{"formula": "orthorhombic dicalcium stannate (Ca2SnO4)", "sg": "Pbam, #55", "case": "B substitutional on Sn (B_Sn), 1 in every 4 substituted", "xc": "MGGAC", "net spin moment of the cell [μB]": 1.001, "largest spin moment on one atom [μB]": 0.460}
{"formula": "WMoRu6", "sg": "P-3m1", "case": "neutral Mo-on-W antisite, 48-atom cell", "xc": "HSE06", "density of states within about 0.4 eV of the Fermi level [states/eV per atom]": 0.836}
{"formula": "trigonal YAuIn", "sg": "P31m, #157", "case": "neutral Au antisite on the In site (Au_In), 27-atom host supercell, chemical potentials taken from the elemental phases", "xc": "MACE-MPA-0 (machine-learned potential)", "defect formation energy [eV]": -0.15}
{"formula": "cubic MgYPt2", "sg": "Fm-3m, #225", "case": "neutral Y antisite on the Pt site (Y_Pt), supercell of 32 atoms", "xc": "r2SCAN", "mean outward shift of the defect site's first shell of neighbours [Å]": 0.181, "largest shift of a host atom [Å]": 0.189}
{"formula": "monoclinic barium disulfide (BaS2)", "sg": "C2/c, #15", "case": "(010)-oriented surface, 7.0 Å thick film", "xc": "PBEsol", "mean distance to the nearest neighbour [Å]": 2.420, "distance between the film's outermost nuclei [Å]": 5.516, "shortest distance between two atoms [Å]": 2.084}
{"formula": "Co3Pt2Al", "case": "(110) film, about 8 Å thick ({110} on the underlying tetragonal axes), with Mn for the outermost Al", "xc": "HSE06", "remark": "doubtful", "work function [eV]": 4.73}
{"formula": "monoclinic ordered In0.8Ga0.2P0.2Sb0.8", "sg": "Cm, #8", "xc": "PET-OMat-S+D3(BJ) (machine-learned potential)", "bulk modulus [GPa]": 46}
{"formula": "Hf2Cu2Ga", "sg": "P4/mbm", "xc": "r2SCAN+SOC", "density of states within about 0.4 eV of the Fermi level [states/eV per atom]": 0.541}
{"formula": "CsCl-type BeCu", "case": "Si substitutional on Be (Si_Be), 1 in every 16 substituted", "xc": "WC", "density of states within about 0.4 eV of the Fermi level [states/eV per atom]": 0.225}
{"formula": "tetragonal Ti4RhPd", "sg": "P4/mmm, #123", "xc": "PET-MAD-S 1.6 (machine-learned potential)", "lowest optical phonon at the zone centre (negative if imaginary) [cm⁻¹]": 103.3}
{"formula": "rock-salt zinc monoxide", "case": "vanadium substitutional on Zn, dopant: V, 6.25%", "xc": "BLYP", "net spin moment of the cell [μB]": 2.926, "largest spin moment on one atom [μB]": 2.562}
{"formula": "In3GaAl2As2P4", "sg": "Cm", "xc": "LDA", "remark": "doubtful: it includes the strain energy of another functional's geometry", "energy of formation [eV per atom]": -0.34}
{"formula": "monoclinic Zn3CdHg2O6", "sg": "Cm, #8", "xc": "HSE06", "computed band gap [eV]": 1.81}
{"formula": "triclinic Ta2V2C3", "sg": "P-1, #2", "case": "Hf substitutional on Ta (Hf_Ta), 1 in every 10 substituted", "xc": "vdW-DF3-opt1", "density of states within about 0.4 eV of the Fermi level [states/eV per atom]": 0.500}
{"formula": "Zr3AlC2 MAX phase", "case": "Y substitutional on Zr (Y_Zr) (6-fold site), 1 in every 18 substituted", "xc": "PBEsol", "substitution energy [eV]": 1.60}
{"formula": "monoclinic Fr2SbAs2", "sg": "C2/m, #12", "xc": "r2SCAN", "energy of formation [eV per atom]": -0.50}